* Y2Co2Ru in C2/c: r2SCAN PDOS(E_F) of yttrium 4d orbitals per eV per atom of Y 0.37, PDOS(E_F) of cobalt 3d orbitals per eV per atom of Co 0.49, PDOS(E_F) of ruthenium 4d orbitals per eV per atom of Ru 0.46
* BaMg4Ag2 in No. 136: r2SCAN calculated energy gap 0.00 eV
* LaMgAu4Al2 in No. 166: r2SCAN σ_abs/V for a small spherical nanoparticle in water at λ = 400–700 nm 19 μm²/μm³, σ_abs/V for a small spherical nanoparticle in water at λ = 700–1350 nm 3.4 μm²/μm³
* Y5PTe5 in No. 12: r²SCAN+rVV10 number of electrons in occupied 4d states per Y atom 2.1, number of electrons in occupied 3p states per P atom 4.0, occupied P 3p band center relative to the Fermi level -3.36 eV, number of electrons in occupied 5s states per Te atom 1.7, occupied Te 5s band center relative to the Fermi level -12.07 eV, number of electrons in occupied 5p states per Te atom 4.6
* Ag2AlSbS4 in No. 1: r2SCAN elastic stiffness constant C44 23.7 GPa, elastic stiffness constant C55 15.3 GPa, elastic stiffness constant C66 18.9 GPa, elastic stiffness constant C14 7.6 GPa, elastic stiffness constant C15 -5.0 GPa, elastic stiffness constant C16 -4.2 GPa
* CuScSnTe3 in No. 11: r²SCAN+rVV10 Cu–Te nearest-neighbor distance 2.64 Å, Sc–Te nearest-neighbor distance 2.87 Å, Sn–Te nearest-neighbor distance 3.20 Å
* La2CuTiS5 in No. 36: r2SCAN mean-field ordering temperature 117 K, Curie-Weiss temperature θ_CW -124 K
* Mg2ZnIn8 in P4/mmm: r2SCAN mean Bader atomic volume of magnesium 8.5 Å^3, mean Bader atomic volume of zinc 18.6 Å^3, mean Bader atomic volume of indium 28.8 Å^3
* KRu2P2 in No. 139: r2SCAN resistivity × MFP, worst axis 38.0 ×10⁻¹⁶ Ω m²
* Hf3Fe8In in No. 160: r2SCAN In magnetic moment -0.09 μB
* NaBiPd2F8 in No. 97: r2SCAN calculated energy gap 1.32 eV
* K3Zn2Cl2F5 in No. 139: r2SCAN conduction-band effective mass 0.50 m0